First-principles data

C8H12ClN3O3S in P21; r2SCAN+rVV10; hole mass (at 2° from [101]) 4.6 m_e; hole mass (along b) 19 m_e; hole mass (at 7° from [10−1]) 42 m_e
hexagonal SnGa5Sr3Ba2 in P-6m2, No. 187; r²SCAN; field gradient Vzz (Ba) -3.93 ×10²¹ V/m²; field gradient's asymmetry (Ba) 0.00; quadrupole coupling size (Ba) 22.4 MHz; highest NQR line (Ba) 11.2 MHz; field gradient Vzz (Sn) 4.09 ×10²¹ V/m²; field gradient's asymmetry (Sn) 0.00
monoclinic PtMnSbO6 in C2/c, No. 15; r2SCAN+U; log moment slope with log volume 0.66; hydrostatic bulk modulus 143 GPa
K2PdTe3O12 in R-3m; r²SCAN; distance to the next valence band 0.00 eV
V2O2(CN2) in P-3m1; r²SCAN; energy above hull 124 meV/atom; cohesive energy 6.01 eV/atom; density 4.07 g/cm³
monoclinic InAg6MgBa2 in C2/m, No. 12; r²SCAN; nearest neighbours (Mg–Ag) 2.73 Å; nearest neighbours (Ag–Ag) 2.79 Å; nearest neighbours (Ag–In) 2.79 Å; nearest neighbours (Ba–Ag) 3.51 Å
orthorhombic PtMg5Y in Cmcm, No. 63; r²SCAN; width of hyperbolic range 0.00 eV; mean interband ε2 from 800 to 2500 nm 59
monoclinic NpRh2Na3S6 in C2/m, No. 12; r²SCAN; hole mass (along b) 1.5 m_e; hole mass (at 3° from a) 1.8 m_e; hole mass (at 3° from the normal to the ab plane) 17 m_e
monoclinic Ti3C2 in C2/m, No. 12; r²SCAN; bulk modulus 183 GPa
hexagonal Ga2CrSc6 in P-62m, No. 189; r²SCAN; calculated band gap 0.0 eV
monoclinic Ir3Ca2Si5 in C2/c, No. 15; r²SCAN; resistivity times mean free path along worst axis 67.6 ×10⁻¹⁶ Ω m²
La12CuIn3 in P4/mmm; r²SCAN; electrons per atom (filled shells, In 5s) 1.2; band centre from the Fermi level (filled shells, In 5s) -5.14 eV; electrons per atom (filled shells, In 5p) 2.1; band centre from the Fermi level (filled shells, In 5p) -1.17 eV